Simulation summary

Compound	System	Functional	Remark	Result
freestanding HfO2 membrane with (011) faces and 8 cation layers, derived from the centrosymmetric Pbcn polymorph	orientation given for a 4.9 × 5.7 × 5.2 Å bulk cell, each surface carrying 2 adsorbed H2O per 38 Å²	r²SCAN+rVV10	not checked against measurements; sensitive to the arrangement of H	average bond length d_avg in cation layer 1 counted from the side where the vacuum level is higher 2.042 Å; average bond length d_avg in cation layer 2 counted from the side where the vacuum level is higher 2.080 Å; average bond length d_avg in cation layer 3 counted from the side where the vacuum level is higher 2.083 Å; average bond length d_avg in cation layer 4 counted from the side where the vacuum level is higher 2.080 Å; average bond length d_avg in cation layer 5 counted from the side where the vacuum level is higher 2.080 Å; average bond length d_avg in cation layer 6 counted from the side where the vacuum level is higher 2.083 Å
freestanding Hf0.5Zr0.5O2 membrane with (101) faces and 8 cation layers, derived from the polar oIII polymorph (Pca2_1)	spontaneous polarization along c, Hf/Zr/Hf/Zr plane sequence, top and bottom surfaces each with 1 HF added per 37 Å²	r²SCAN+rVV10	not checked against measurements; it may have no barrier to the lower form; only metastable	average nearest-neighbour bond length in cation plane 1 starting from the polarisation's positive face 2.080 Å; average nearest-neighbour bond length in cation plane 2 starting from the polarisation's positive face 2.118 Å; average nearest-neighbour bond length in cation plane 3 starting from the polarisation's positive face 2.132 Å; average nearest-neighbour bond length in cation plane 4 starting from the polarisation's positive face 2.124 Å; average nearest-neighbour bond length in cation plane 5 starting from the polarisation's positive face 2.124 Å; average nearest-neighbour bond length in cation plane 6 starting from the polarisation's positive face 2.130 Å